Calculated properties

With vdW-DF3-opt1, we obtain for neutral antisite silicon on the germanium sublattice in GeSi$_5$ (#186) (simulation box of 48 atoms) a calculated max. energy gap near E$_F$ of 0.331 eV and a calculated energy gap between occupied and unoccupied states of 0.331 eV.

With CAM-B3LYP, we obtain for a titanium-for-hafnium substitution in tetragonal strontium hafnate (1/6 substitution) a calculated max. energy gap near E$_F$ of 7.684 eV and a calculated energy gap between occupied and unoccupied states of 7.684 eV. Experiment gives undoped SrHfO3 (cubic perovskite, Pm-3m) a band gap of 6.1 eV.

With r2SCAN0, we obtain for a neutral oxygen self-interstitial in α-cristobalite germanium dioxide (simulation box of 24 atoms) a calculated max. energy gap near E$_F$ of 5.617 eV and a calculated energy gap between occupied and unoccupied states of 5.617 eV. Experimentally, undoped GeO2 (rutile, P42/mnm) has a band gap of 4.68 eV.

Calculations on Ge substituting for Al (4-fold site) in θ-Al2O3 (C2/m) (1 in 24) with GGA-PBEsol yield a calculated max. energy gap near E$_F$ of 2.982 eV and a calculated energy gap between occupied and unoccupied states of 0.265 eV. As measured, undoped Al2O3 (θ, C2/m) has a band gap of 7.4 eV.

Calculations on Ta substituting for Pb in rock-salt PbTe (Fm-3m) (1 in 16) with HSE (remark: doubtful) yield a calculated max. energy gap near E$_F$ of 0.925 eV. Experiment gives undoped PbTe (Fm-3m) a band gap of 0.3 eV (298 K).

With r2SCAN+D4, we obtain for neutral antisite cesium on the rubidium sublattice (next to 4 As, 2 Cs, 4 Cu and 4 Rb) in CsRb$_3$Cu$_2$As$_2$ (#6) (simulation box of 32 atoms) a calculated max. energy gap near E$_F$ of 1.222 eV and a calculated energy gap between occupied and unoccupied states of 1.222 eV.

With HSE, we obtain for an iron-for-platinum substitution in lithium hexahydridoplatinate(IV) (#225) (1/8 substitution) (remark: doubtful) a calculated max. energy gap near E$_F$ of 3.378 eV.

With GW (G0W0@r2SCAN), we obtain for ScGa$_3$Al$_2$N$_6$ (#115) a calculated max. energy gap near E$_F$ of 3.791 eV and a calculated energy gap between occupied and unoccupied states of 3.791 eV.

Calculations on a phosphorus-for-sulfur substitution in Zn$_3$STe$_2$ (#186) (1/8 substitution) with HSE yield a calculated max. energy gap near E$_F$ of 1.345 eV and a calculated energy gap between occupied and unoccupied states of 0.000 eV.

With r²SCAN, we obtain for a boron-for-zinc substitution in Rb$_2$ZnPo$_2$ (#72) (1/6 substitution) a calculated max. energy gap near E$_F$ of 1.359 eV and a calculated energy gap between occupied and unoccupied states of 0.073 eV.

With HSE, we obtain for barium zincate (#63) a calculated max. energy gap near E$_F$ of 3.872 eV and a calculated energy gap between occupied and unoccupied states of 3.872 eV.

Calculations on a neutral O interstitial in Ga3AlP2As2 (Amm2) (32-atom cell) with r²SCAN yield a calculated max. energy gap near E$_F$ of 1.662 eV and a calculated energy gap between occupied and unoccupied states of 1.662 eV.

Calculations on a neutral phosphorus vacancy (next to 3 Al and 1 Ga) in GaAl$_2$P$_3$ (#186) (simulation box of 36 atoms) with HSE yield a calculated max. energy gap near E$_F$ of 1.183 eV, a calculated energy gap between occupied and unoccupied states of 0.000 eV, a net spin magnetic moment per cell of 1 μB and a highest spin moment of any atom of 0.219 μB.

Calculations on neutral antisite molybdenum on the tungsten sublattice in a sheet of WMoSeTe$_3$ (simulation box of 36 atoms) with HISS yield a calculated max. energy gap near E$_F$ of 1.575 eV and a calculated energy gap between occupied and unoccupied states of 1.575 eV.

With PBE0-1/3, we obtain for a neutral Ag vacancy in KAgCl3 (C2/c) (30-atom cell) a calculated max. energy gap near E$_F$ of 3.523 eV and a calculated energy gap between occupied and unoccupied states of 0.000 eV.

Calculations on 1T-TiS2 (P-3m1) with TASK yield a calculated max. energy gap near E$_F$ of 0.424 eV and a calculated energy gap between occupied and unoccupied states of 0.424 eV. Experimentally, TiS2 (P-3m1) has an optical gap of 0.7 eV (C6 (CdI2 type), 298 K, near-stoichiometric, slightly Ti-rich).

Calculations on a neutral manganese vacancy in CsLiMnTe$_2$ (#119) (simulation box of 45 atoms) with DD-r2SCANH (remark: not the ground state) yield a calculated max. energy gap near E$_F$ of 2.213 eV, a net spin magnetic moment per cell of 38 μB and a highest spin moment of any atom of 4.498 μB.

With r²SCAN, we obtain for manganese(II,III) oxide (#88) (remark: doubtful) a calculated max. energy gap near E$_F$ of 0.912 eV and a calculated energy gap between occupied and unoccupied states of 0.912 eV.

Calculations on an arsenic-for-sulfur substitution (site 5 of 6) in Cd$_2$Hg$_3$ZnS$_6$ (#156) (1/24 substitution) with PBE0 (remark: doubtful: the run may have ended in a false, metastable or unconverged electronic or spin state) yield a calculated max. energy gap near E$_F$ of 0.835 eV, a net spin magnetic moment per cell of 0.000 μB and a highest spin moment of any atom of 0.000 μB.

With mBJ, we obtain for V$_3$GaO$_8$ (#8) a calculated max. energy gap near E$_F$ of 0.282 eV and a calculated energy gap between occupied and unoccupied states of 0.101 eV.

With DD-r2SCANH, we obtain for Sb substituting for Te in Li2PdTeO6 (R3) (1 in 4) a calculated max. energy gap near E$_F$ of 3.050 eV, a calculated energy gap between occupied and unoccupied states of 0.752 eV, a net spin magnetic moment per cell of 1 μB and a highest spin moment of any atom of 0.175 μB.

Calculations on neutral interstitial fluorine in Cs$_2$Tl$_3$Br$_5$ (#12) (simulation box of 30 atoms) with HSE yield a calculated max. energy gap near E$_F$ of 3.457 eV and a calculated energy gap between occupied and unoccupied states of 0.000 eV.

Calculations on a magnesium-for-gold substitution in K$_3$Au$_3$As$_2$ (#166) (1/12 substitution) with WC yield a calculated max. energy gap near E$_F$ of 1.033 eV and a calculated energy gap between occupied and unoccupied states of 0.000 eV.

Calculations on an isolated sheet of Zr$_6$S$_3$Se$_8$Cl (well-separated dopants) with HSE (remark: doubtful: the k-mesh, or the interpolation on it, may be too coarse) yield a calculated max. energy gap near E$_F$ of 0.944 eV.